First-principles data

gaseous Fe(CO)(NO)2, name: carbonyldinitrosyliron
functional: ωB97X-D3(BJ)
Fe-C internuclear distance: 1.939 Å
distance from central Fe to ligand N: 1.749 Å
bond angle ∠(C–Fe–N): 109 deg
angle N-Fe-N: 143 deg